DFT results

Within M06-SX, Pb2Hg3SnS6 [No. 156] (remark: doubtful: the gap is so narrow that the bands may be crossed or inverted) is found to have a calculated direct gap E_g,dir of 0.828 eV.
Within hybrid DFT (HSE06), La2GeI2 [No. 166] (at p = 8 GPa) is found to have a calculated direct gap E_g,dir of 0.295 eV.
Within HSE06+D3(BJ), γ-SeO2 is found to have a calculated direct gap E_g,dir of 5.269 eV.
Within DD-r2SCANH, MgSiO3 post-perovskite [No. 63] is found to have a calculated direct gap E_g,dir of 8.911 eV and a median ħω of optical transitions of 17.56 eV. Measurements on MgSiO3 (enstatite, Pbca) find a band gap of 8.8 eV (300 K, normal-incidence specular reflectance).
Within DFT (r2SCAN), zinc-blende BeS (under biaxial strain of -0.75% in the (111) plane) is found to have a calculated direct gap E_g,dir of 6.114 eV.
Ca3Al3Si2TaO14 [No. 150] was studied in evGW0@r2SCAN, where its calculated direct gap E_g,dir equals 7.785 eV.
W2SSe2Te [P3m1] (+1.6% biaxial strain in the (0001) plane) was studied in GW (G0W0 from r2SCAN), where its calculated direct gap E_g,dir equals 1.148 eV.
Within B3LYP, MgAu2F12 [No. 115] (at p = 0.5 GPa) is found to have a calculated direct gap E_g,dir of 3.526 eV.